Relaxed structures from a DFT study of interstitial Ga near the interface of amorphous HfO2 on amorphous In3GaZn2O8

They can include metastable forms and reference structures, such as a clean host or a free molecule. Learned potentials proposed many of the starting structures, and made any amorphous part.

A periodic cell (Ga11Hf40In30O160Zn20, charge +2, net moment 1 μB), relaxed in HSE06:
261
Lattice="11 0 0 0 11 0 0 0 26.6804" pbc="T T T"
In 1.64 9.332 0.224
O 4.313 5.718 0.262
Zn 7.118 6.774 0.272
O 4.926 0.037 0.504
O 3.38 8.287 0.645
Ga 0.724 4.102 0.738
In 9.558 1.84 0.909
O 10.436 5.498 0.898
Zn 4.85 1.857 1.153
O 7.043 5.08 1.246
O 0.216 7.902 1.158
O 7.447 9.721 1.521
In 9.722 9.511 1.702
O 8.485 7.359 1.82
O 1.88 5.109 1.896
In 4.547 9.601 1.927
O 0.729 10.299 1.874
O 0.44 2.699 1.958
In 3.613 6.532 1.986
Zn 7.164 0.509 2.266
In 1.659 1.069 2.419
Zn 5.844 4.121 2.356
In 8.794 5.268 2.386
Ga 0.673 6.49 2.356
O 9.208 0.449 2.47
O 3.427 2.192 2.504
O 6.264 2.265 2.567
Ga 7.089 8.28 2.624
O 9.021 3.233 2.809
O 5.316 7.731 2.82
O 3.015 10.475 3.077
O 2.093 7.394 3.15
Zn 2.925 3.908 3.277
O 4.548 5.087 3.353
O 5.721 10.661 3.483
O 10.479 5.928 3.631
O 10.273 9.12 3.846
In 1.483 9.219 3.773
Zn 4.256 0.915 3.886
Zn 7.635 2.498 4.025
In 10.878 3.478 4.038
O 0.584 1.334 4.313
O 7.834 5.741 4.288
O 7.421 8.377 4.441
In 9.847 0.124 4.551
In 5.544 6.478 4.705
In 9.318 7.378 4.7
O 1.773 4.021 4.774
O 7.92 0.741 4.958
In 6.557 10.016 5.351
O 3.424 1.318 5.526
O 6.981 3.166 5.748
O 9.717 3.76 5.684
O 3.692 6.885 5.676
O 1.776 9.228 5.807
Ga 8.015 4.725 5.91
In 1.481 1.148 6.29
In 2.506 5.226 6.296
O 4.688 9.684 6.324
O 6.291 5.651 6.394
O 10.611 0.047 6.526
O 9.796 7.959 6.587
Ga 3.293 8.447 6.577
Ga 4.195 0.383 6.941
In 7.576 1.446 7.011
Zn 5.444 3.564 6.959
Zn 0.252 9.178 7.026
O 7.407 10.351 7.204
O 5.514 1.544 7.414
O 3.802 4.292 7.545
O 8.744 5.323 7.523
O 0.934 5.537 7.528
In 10.514 3.982 7.713
O 2.672 0.266 7.922
O 0.819 2.272 7.94
Ga 9.101 7.051 7.998
O 9.054 2.321 8.089
Zn 6.319 6.069 8.246
O 2.819 8.091 8.314
In 10.271 0.582 8.59
O 6.296 4.086 8.823
O 7.495 7.574 8.78
O 0.443 9.771 8.89
Zn 1.441 6.73 9.031
In 6.994 9.662 9.109
O 10.378 7.035 9.32
Zn 5.386 1.308 9.447
Zn 2.093 1.943 9.394
In 4.278 4.468 9.612
In 2.583 9.783 9.565
O 4.972 10.381 9.59
O 7.263 1.263 9.702
O 9.005 10.049 9.745
In 7.989 3.382 9.774
O 10.009 4.243 9.823
O 3.958 2.452 9.901
O 5.252 6.408 9.895
O 2.634 5.671 10.283
Ga 10.473 8.811 10.295
O 10.402 1.201 10.537
O 1.295 8.05 10.739
O 2.296 0.453 10.763
Ga 9.782 5.915 10.812
In 6.991 7.07 11.043
In 8.484 0.59 11.243
O 1.637 2.968 11.212
O 7.99 5.276 11.184
In 3.762 7.194 11.165
O 6.613 9.081 11.173
O 9.144 7.672 11.361
In 10.593 3.033 11.588
O 3.534 9.154 11.59
Ga 5.133 10.125 11.565
O 8.493 2.704 11.775
Zn 0.734 0.389 11.856
In 3.555 1.914 11.941
O 4.045 4.077 12.104
In 2.024 4.789 12.128
O 10.787 9.7 12.119
O 5.42 0.88 12.227
O 10.865 5.238 12.192
O 5.396 6.769 12.587
In 1.322 8.345 12.814
Zn 8.059 4.217 12.915
O 8.04 10.701 13.014
In 9.117 8.812 13.115
O 10.847 1.54 13.172
O 2.602 6.611 13.197
Ga 4.985 5.097 13.269
O 2.648 1.017 13.603
O 5.205 9.856 13.689
O 6.401 4.098 13.798
O 10.702 7.508 13.887
O 1.257 3.962 13.979
Zn 5.874 8.057 14.037
O 7.732 7.749 14.12
Hf 6.386 0.396 14.207
O 9.201 4.619 14.428
Hf 10.98 5.597 14.381
Zn 3.393 10.371 14.369
Zn 9.822 0.764 14.699
Hf 1.219 2.058 14.688
O 2.235 8.78 14.704
O 4.347 5.298 15.016
O 5.244 1.926 15.092
Hf 3.176 6.987 15.334
O 0.548 0.003 15.407
O 8.124 0.399 15.38
Zn 8.299 6.715 15.576
O 10.464 2.46 15.674
O 4.904 7.997 15.731
Hf 5.86 3.889 15.76
O 1.508 5.946 15.828
O 2.51 2.372 16.238
O 5.895 10.75 16.198
O 10.019 5.946 16.276
O 7.522 2.782 16.361
Hf 9.264 3.87 16.437
O 7.013 5.411 16.406
O 3.186 10.681 16.357
Hf 1.38 9.745 16.651
Hf 4.385 1.215 16.82
O 7.666 7.921 17.089
Hf 7.857 0.897 17.292
O 2.55 7.81 17.308
O 10.853 8.27 17.336
Hf 5.872 8.95 17.277
O 4.71 3.418 17.364
O 0.177 4.117 17.603
Hf 0.64 6.38 17.634
O 9.577 10.663 17.645
Hf 2.042 3.285 17.919
O 8.668 4.618 18.249
O 5.992 1.281 18.283
O 9.273 2.041 18.27
Hf 9.109 8.798 18.318
Hf 7.107 5.994 18.369
O 5.333 7.305 18.409
O 7.311 10.057 18.506
O 1.408 10.604 18.502
O 3.413 1.861 18.678
O 2.231 5.179 18.706
O 4.652 9.784 18.76
O 0.917 2.087 19.072
Hf 3.536 8.057 19.177
Hf 10.547 0.511 19.25
Hf 5.247 2.965 19.401
Hf 10.102 3.638 19.427
O 6.116 4.734 19.451
O 10.712 5.848 19.521
O 8.392 7.162 19.481
O 1.494 7.694 19.75
O 10.165 9.402 19.931
Hf 2.645 0.553 20.064
Hf 6.247 10.968 20.135
O 6.829 2.226 20.477
Hf 1.561 5.746 20.602
O 3.711 6.644 20.619
O 4.589 1.047 20.744
O 9.936 1.913 20.701
O 8.792 4.453 20.794
O 2.983 9.578 20.753
O 0.78 0.105 20.994
O 0.57 3.964 21.004
O 4.332 3.686 21.115
Hf 9.335 6.334 21.128
O 7.983 10.863 21.059
Hf 0.763 9.029 21.203
O 2.364 1.907 21.627
O 5.855 9.564 21.649
Hf 7.465 3.414 21.901
O 0.152 6.946 21.892
Hf 0.417 2.097 22.03
O 8.026 7.606 22.034
Hf 4.453 5.498 22.133
O 6.459 5.156 22.393
O 2.335 5.618 22.483
Hf 8.001 9.557 22.499
Hf 4.132 2.19 22.63
Hf 4.074 9.186 22.606
O 10.118 9.35 22.733
O 2.031 8.554 22.836
O 4.027 0.115 23.13
O 8.918 5.447 23.131
O 6.191 2.298 23.203
O 8.856 2.622 23.202
O 4.875 7.295 23.26
O 4.122 4.106 23.615
O 0.566 0.641 23.682
Hf 7.284 6.604 23.721
Hf 1.389 6.857 23.722
O 0.428 3.193 23.78
O 8.539 10.878 24.16
O 7.224 8.63 24.27
Hf 9.751 4.135 24.453
Hf 7.53 1.648 24.602
O 3.191 1.971 24.567
Hf 10.438 10.213 24.557
O 3.91 9.198 24.766
O 6.106 0.175 24.906
O 10.977 5.868 24.854
O 2.826 6.282 25.003
O 5.926 5.87 25.11
Hf 4.072 0.174 25.202
O 0.558 8.47 25.2
Hf 1.125 1.823 25.278
O 8.056 3.454 25.41
Hf 3.684 4.275 25.544
O 8.435 6.436 25.524
Hf 4.496 7.362 25.504
Hf 7.252 9.866 26.006
O 10.721 0.546 26.134
O 2.277 0.21 26.223
O 10.538 3.132 26.191
Zn 6.58 4.305 26.186
Hf 10.166 7.123 26.211
O 9.257 9.133 26.214
O 2.041 3.487 26.287
O 5.086 3.094 26.384
O 7.879 0.93 26.604
O 6.009 8.31 26.628

A periodic cell (Ga21Hf80In60O320Zn40, charge +3), relaxed in HSE06:
521
Lattice="11 11 0 -11 11 0 0 0 26.6804" pbc="T T T"
O 6.021 8.322 0.005
O 7.876 11.923 0.007
In -9.277 9.332 0.213
O 4.345 5.765 0.299
In 1.649 9.274 0.275
O 4.327 16.746 0.292
Zn -3.878 17.767 0.277
O -6.053 11.003 0.512
O 5.067 11.039 0.534
Ga 0.794 4.08 0.746
O -7.577 8.281 0.689
O 3.431 8.296 0.69
Ga 0.776 15.115 0.73
In -1.415 1.868 0.931
O -0.514 5.4 0.917
In -1.4 12.822 0.919
O -0.532 16.5 0.902
O 0.385 7.786 1.119
Zn -6.097 12.806 1.149
Zn 4.975 12.922 1.104
O -3.913 16.066 1.238
O 0.242 18.91 1.163
O -4.01 5.328 1.426
Zn -4.129 7.416 1.415
O -3.596 9.674 1.426
O -2.169 7.358 1.563
O 7.495 9.708 1.563
In -1.23 20.532 1.689
In -1.438 9.396 1.785
O -2.482 18.337 1.824
O 1.941 5.086 1.931
In 4.614 9.591 1.922
O 0.642 10.218 1.907
O -10.218 10.279 1.886
O 0.508 13.646 1.904
O 1.888 16.091 1.933
O 0.538 2.686 1.984
In 3.624 6.542 2.026
In -6.213 9.526 1.965
In 1.762 11.982 2.081
In 3.639 17.521 2.055
Zn 7.184 11.525 2.209
In -2.144 5.292 2.336
Zn -3.819 11.414 2.256
In -9.243 12.036 2.34
Zn -5.157 15.083 2.282
Ga 0.712 6.458 2.388
O 3.481 13.16 2.428
Zn 5.909 15.158 2.442
In -2.168 16.246 2.384
Ga 0.687 17.488 2.357
O -1.805 11.422 2.467
O 9.255 11.454 2.472
O -7.501 13.176 2.52
O -4.643 13.253 2.503
Ga 7.136 8.257 2.631
O 6.334 13.293 2.568
O -5.665 7.638 2.735
O -1.917 3.229 2.758
O -1.901 14.214 2.8
O 5.364 7.712 2.861
O -7.89 10.433 3.019
O 3.016 10.444 2.983
O 2.122 7.377 3.221
O 2.083 18.361 3.203
Zn 2.97 3.878 3.28
O 4.6 5.064 3.344
Zn 2.983 14.851 3.262
O 4.561 16.055 3.427
O -5.229 10.698 3.537
O 5.73 10.671 3.476
O -0.518 16.947 3.63
O -0.507 5.939 3.653
In 1.445 9.228 3.714
In 1.551 20.229 3.729
Zn 4.214 11.888 3.834
O -0.691 20.124 3.836
O -0.798 9.099 3.882
Zn -6.738 11.858 3.905
In -0.07 3.464 4.009
Zn -3.332 13.45 3.976
Zn 7.719 13.473 3.995
In -0.041 14.377 4.004
O -3.117 5.637 4.245
O 0.647 12.277 4.249
O 0.657 1.288 4.286
O -3.149 16.739 4.27
O 7.46 8.375 4.448
In -1.11 11.138 4.51
In 9.903 11.122 4.528
In 5.588 6.439 4.69
In -5.286 6.602 4.659
In -1.813 7.382 4.675
In -1.643 18.385 4.681
O 1.812 4.013 4.772
O -3.768 8.109 4.838
O 1.816 14.987 4.756
O 7.971 11.705 4.939
O -3.033 11.72 4.953
In -4.392 9.945 5.333
In 6.579 10.025 5.318
O -7.547 12.329 5.534
O 3.452 12.299 5.499
O -1.229 14.726 5.632
O -1.245 3.669 5.654
O 3.738 6.876 5.66
O 1.791 9.262 5.742
O 7.032 14.101 5.715
O -3.984 14.158 5.698
O 3.784 17.912 5.66
O -9.187 9.262 5.772
Ga -2.96 4.671 5.873
Ga -2.931 15.696 5.864
In 1.506 12.118 6.238
In 2.58 16.253 6.225
In 2.533 5.229 6.285
O -4.717 5.535 6.344
O -6.289 9.711 6.322
O 4.708 9.678 6.285
In -9.487 12.12 6.271
O -4.67 16.634 6.38
O -1.138 7.905 6.545
Ga -7.667 8.461 6.543
Ga 3.297 8.456 6.515
O -0.371 11.039 6.496
O 10.634 11.036 6.511
O -1.169 18.961 6.566
Ga -6.766 11.395 6.947
Ga 4.219 11.376 6.918
Zn -5.51 14.571 6.943
Zn 5.473 14.583 6.891
Zn 0.264 9.163 6.979
In -3.398 12.44 6.971
In 7.597 12.427 6.99
Zn 0.296 20.171 7.001
O 7.41 10.337 7.18
O -3.574 10.369 7.201
O 5.535 12.54 7.389
O -5.452 12.568 7.408
O 3.846 4.307 7.524
O -2.218 5.299 7.464
O 0.965 5.501 7.524
O 3.807 15.257 7.502
O -2.195 16.32 7.457
O 0.988 16.53 7.463
In -0.467 3.955 7.687
In -0.437 14.975 7.667
O 0.838 2.249 7.919
Ga -1.87 7.03 7.949
O 2.692 11.245 7.889
O -8.298 11.268 7.92
O 0.842 13.248 7.899
Ga -1.874 18.043 7.968
O -1.93 2.298 8.078
O -1.922 13.32 8.05
Zn -4.662 6.051 8.172
O 2.8 8.092 8.245
Zn -4.664 17.068 8.23
O 2.814 19.1 8.269
In -0.713 11.578 8.56
In 10.296 11.573 8.576
O -3.483 7.548 8.733
O 7.52 7.563 8.747
O -4.672 15.097 8.807
O 6.315 15.068 8.798
O 0.444 9.76 8.851
O 0.461 20.765 8.867
Zn 1.453 6.722 9.012
Zn 1.463 17.714 8.983
In -3.982 9.644 9.082
In 7.011 9.656 9.092
O -0.61 7.017 9.293
O -0.598 18.022 9.291
Zn -5.578 12.318 9.444
Zn 5.399 12.306 9.42
Zn -8.887 12.929 9.375
Zn 2.109 12.926 9.359
In -8.401 9.774 9.548
In 2.585 9.764 9.533
In 4.298 4.468 9.596
O -5.986 10.39 9.563
O 4.99 10.374 9.561
In 4.29 15.457 9.558
O -1.984 10.047 9.73
O 9.023 10.038 9.72
O 7.275 12.237 9.688
O -3.705 12.286 9.705
In -3.003 3.364 9.758
O -0.985 4.227 9.797
O -5.743 6.404 9.831
In -2.979 14.373 9.751
O -0.968 15.239 9.785
O 5.267 6.41 9.879
O 3.967 13.444 9.878
O -7.023 13.453 9.882
O 2.643 16.652 10.245
O 2.651 5.669 10.267
Ga -0.523 8.801 10.262
Ga -0.509 19.801 10.272
O -0.584 1.19 10.525
O -0.585 12.199 10.509
O 1.306 8.052 10.706
O -8.694 11.444 10.747
O 2.301 11.438 10.73
O 1.31 19.041 10.714
Ga -1.213 5.902 10.785
Ga -1.203 16.904 10.786
In -4.008 7.046 10.987
In 7.005 7.059 11.034
In 3.768 18.173 11.134
O 1.645 2.964 11.184
O -3.002 5.261 11.161
In 3.779 7.178 11.175
O -4.366 9.063 11.151
O 6.623 9.07 11.151
In -2.494 11.588 11.239
In 8.503 11.576 11.233
O 1.646 13.957 11.186
O -2.994 16.267 11.165
O -1.851 7.66 11.328
O -1.842 18.663 11.333
O -7.433 9.141 11.531
Ga -5.842 10.121 11.539
Ga 5.143 10.12 11.539
In -0.399 3.024 11.577
O 3.549 9.145 11.556
In -0.392 14.025 11.577
O -2.503 2.694 11.758
Zn 0.743 11.381 11.836
O -2.483 13.706 11.764
Zn -10.249 11.382 11.857
In -7.437 12.911 11.923
In 3.553 12.91 11.92
O 4.053 4.075 12.091
In 2.029 4.778 12.113
O -0.211 9.689 12.087
O 4.044 15.064 12.092
In 2.028 15.78 12.106
O -0.205 20.688 12.094
O -0.127 5.229 12.165
O -5.575 11.878 12.206
O 5.417 11.873 12.206
O -0.131 16.224 12.17
O -5.596 6.748 12.54
O 5.413 6.756 12.583
In 1.319 8.337 12.788
In 1.32 19.317 12.792
Zn -2.952 4.205 12.9
Zn -2.94 15.206 12.909
O -2.948 10.705 13.013
O 8.042 10.688 12.999
In -1.889 8.802 13.082
In -1.876 19.8 13.096
O -0.16 1.535 13.159
O 2.607 6.608 13.173
O -0.16 12.517 13.158
O 2.605 17.594 13.16
Ga 4.995 5.084 13.268
Ga 4.968 16.095 13.262
O -8.369 12.017 13.57
O 2.636 12.003 13.576
O -5.795 9.857 13.664
O 5.205 9.853 13.678
O -4.599 15.071 13.792
O 6.394 15.105 13.792
O -0.299 7.497 13.854
O -0.301 18.486 13.864
O 1.25 3.949 13.961
Zn -5.13 8.048 13.972
Zn 5.879 8.055 14.039
O 1.248 14.944 13.954
O 7.737 7.737 14.102
O -3.27 7.756 14.108
Hf -4.619 11.399 14.213
Hf 6.373 11.406 14.194
Zn -7.621 10.371 14.335
O -1.796 4.605 14.405
Hf -0.02 5.589 14.363
Zn 3.39 10.367 14.357
O -1.805 15.606 14.424
Hf -0.027 16.579 14.378
Hf 1.212 2.042 14.69
O -8.758 8.767 14.657
O 2.229 8.773 14.682
Zn 9.814 11.747 14.69
Zn -1.196 11.76 14.703
Hf 1.208 13.046 14.676
O 4.343 5.298 15.005
O 4.328 16.302 15.004
O -5.772 12.912 15.097
O 5.231 12.931 15.08
Hf 3.171 6.986 15.324
O -10.48 10.973 15.385
O 0.528 10.989 15.412
O -2.893 11.415 15.399
O 8.101 11.43 15.357
Hf 3.147 18.003 15.35
Zn -2.706 6.727 15.57
Zn -2.703 17.716 15.574
O -0.544 2.448 15.669
O -6.088 7.971 15.675
O 4.89 8.006 15.722
O -0.54 13.463 15.658
O 1.5 5.95 15.816
Hf -5.148 14.871 15.766
Hf 5.839 14.909 15.757
O 1.493 16.922 15.82
O -0.983 5.95 16.246
O -5.117 10.747 16.18
O 5.89 10.77 16.197
O -8.515 13.394 16.237
O 2.491 13.359 16.229
O -7.867 10.72 16.294
O 3.175 10.683 16.341
O -0.987 16.946 16.271
Hf -1.739 3.871 16.417
O -4.021 5.442 16.393
O -3.493 13.78 16.385
O 7.508 13.803 16.354
Hf -1.741 14.87 16.448
O -4.001 16.413 16.39
Hf 1.381 9.736 16.648
Hf -9.627 9.756 16.678
Hf -6.631 12.195 16.845
Hf 4.369 12.231 16.818
O -3.323 7.926 17.082
O 7.634 7.934 17.074
Hf -5.152 8.918 17.198
O 2.53 7.814 17.3
Hf 5.838 8.972 17.283
Hf -3.172 11.896 17.327
Hf 7.82 11.913 17.275
O 4.684 14.41 17.343
O 2.521 18.828 17.28
O -0.174 19.285 17.337
O -0.17 8.275 17.377
O -6.29 14.388 17.355
O 0.162 4.122 17.59
Hf 0.624 6.383 17.63
O 0.149 15.109 17.609
Hf 0.662 17.413 17.638
O -1.462 10.664 17.671
O 9.508 10.685 17.651
Hf 2.029 3.304 17.921
Hf 2.022 14.292 17.909
O -2.332 4.653 18.21
O -1.76 2.065 18.271
O -5.032 12.255 18.319
O 5.979 12.297 18.29
O -1.725 13.05 18.258
O -2.361 15.623 18.253
Hf -1.925 19.805 18.302
Hf -3.892 6.012 18.361
O 5.303 7.334 18.407
O -5.658 7.366 18.429
Hf -1.921 8.802 18.362
Hf -3.918 17.006 18.351
O -6.47 9.879 18.52
O -3.735 10.024 18.525
O 7.266 10.057 18.52
O 1.399 10.593 18.499
O -9.707 10.688 18.479
O 2.206 5.194 18.711
O 4.597 9.806 18.746
O -7.624 12.882 18.675
O 3.404 12.872 18.681
O 2.206 16.164 18.698
O 0.89 2.129 19.127
O 0.923 13.094 19.081
Hf 3.517 8.066 19.183
Hf -0.432 11.525 19.224
Hf -0.547 0.551 19.275
Hf -0.92 3.672 19.425
Hf -7.37 8.137 19.361
Hf -5.739 13.976 19.428
Hf 5.232 13.985 19.412
Hf -0.926 14.646 19.435
O 6.08 15.747 19.384
O -4.984 15.798 19.389
O -0.299 5.861 19.517
O -2.617 7.168 19.5
O -0.296 16.872 19.509
O -2.641 18.181 19.479
O 1.527 18.706 19.75
O 1.474 7.715 19.753
O -0.88 20.408 19.919
O -0.935 9.477 20.024
Hf -5.083 10.693 20.027
Hf 2.652 11.567 20.074
Hf -8.503 11.66 20.07
Hf 6.256 10.999 20.153
O 6.804 13.237 20.505
O -4.145 13.416 20.494
Hf 1.546 5.771 20.631
O 3.678 6.65 20.637
Hf 1.556 16.764 20.601
O 3.66 17.551 20.625
O -1.141 2.002 20.73
O -2.281 4.472 20.73
O -8.28 9.704 20.733
O -6.466 12.038 20.711
O -1.086 12.861 20.697
O 2.983 9.584 20.77
O 4.575 12.04 20.766
O -2.209 15.488 20.795
O -5.914 9.032 20.903
O 0.525 4.01 21.034
O 0.795 11.115 20.991
O -10.367 11.18 21.012
O 0.538 14.955 21.007
Hf -1.667 6.31 21.14
O 7.996 10.883 21.067
O -6.695 14.684 21.137
O 4.343 14.687 21.132
Hf -1.683 17.369 21.117
Hf 0.797 9.045 21.219
Hf 0.695 20.065 21.185
O -3.664 10.624 21.395
O 2.359 12.915 21.644
O 5.854 9.598 21.668
O -8.682 12.919 21.7
O 0.147 6.961 21.903
Hf 7.49 14.416 21.939
O 0.123 17.974 21.88
Hf 0.405 13.104 22.034
Hf -3.525 14.482 21.964
Hf 0.353 2.155 22.074
O -2.944 7.575 22.068
O -2.97 18.646 22.068
Hf 4.414 5.493 22.157
Hf 4.442 16.5 22.189
O -4.544 5.155 22.385
O -4.575 16.213 22.391
O 2.31 5.634 22.521
Hf 7.974 9.603 22.543
O 2.295 16.623 22.496
Hf -7.088 9.142 22.572
Hf 4.068 9.199 22.632
Hf -2.734 9.481 22.614
Hf -6.843 13.154 22.636
Hf 4.134 13.183 22.647
O 2.045 8.551 22.84
O -0.712 9.374 22.789
O 1.964 19.568 22.83
O -0.928 20.392 22.763
O -2.084 5.375 23.079
O -6.803 11.047 23.095
O -2.13 16.428 23.133
O -6.193 7.358 23.246
O 4.023 11.113 23.18
O -4.79 13.337 23.242
O 6.18 13.327 23.234
O -2.07 13.602 23.188
O -2.186 2.644 23.313
O 4.867 7.317 23.289
O -6.887 15.09 23.644
O 4.052 15.075 23.604
O 0.54 0.656 23.707
O 0.659 11.667 23.727
Hf -3.737 17.633 23.727
O 0.39 3.226 23.822
Hf -3.7 6.556 23.781
Hf 1.363 6.876 23.783
O 0.47 14.217 23.784
Hf 1.385 17.848 23.752
O -3.655 8.616 24.236
O -2.34 10.878 24.194
O 8.498 10.92 24.236
O 7.178 8.66 24.304
Hf -1.234 15.139 24.443
O -7.794 12.875 24.524
Hf -1.285 4.215 24.561
Hf -3.417 12.618 24.581
O 3.223 12.938 24.633
Hf -0.593 21.236 24.593
Hf -0.447 10.243 24.662
Hf 7.477 12.741 24.703
O -7.214 9.194 24.807
O 3.87 9.212 24.821
O -0.049 16.887 24.849
O -0.031 5.91 24.918
O -4.845 11.163 24.925
O 6.083 11.214 24.935
O -5.221 5.801 24.978
O 2.84 6.306 25.036
O 2.809 17.289 25.019
O -5.083 16.866 25.126
O 0.615 8.508 25.233
Hf -6.886 11.127 25.212
O 0.551 19.491 25.222
Hf 1.141 1.82 25.282
Hf 4.084 11.168 25.271
Hf 1.179 12.911 25.279
O -2.93 14.457 25.363
O -2.562 6.207 25.479
Hf -6.508 7.375 25.546
Hf 4.508 7.386 25.535
O -2.57 17.471 25.526
O -2.937 3.485 25.574
Hf 3.724 4.33 25.572
Hf 3.829 15.301 25.57
Hf -3.694 9.85 26.03
Hf 7.242 9.905 26.039
O -0.251 0.531 26.177
O -0.408 3.097 26.223
O -1.68 9.148 26.202
O -0.165 11.591 26.179
O -0.43 14.167 26.187
Zn -4.382 15.29 26.171
Hf -0.832 18.14 26.228
O -1.753 20.144 26.24
O 2.098 3.484 26.272
Zn -4.249 4.705 26.301
Hf -0.967 7.107 26.344
O -8.68 11.264 26.304
O 2.124 14.545 26.29
O 5.278 14.164 26.366
O -4.959 8.288 26.516
O 2.368 11.284 26.517
O -5.911 14.144 26.46
O -3.05 11.971 26.572
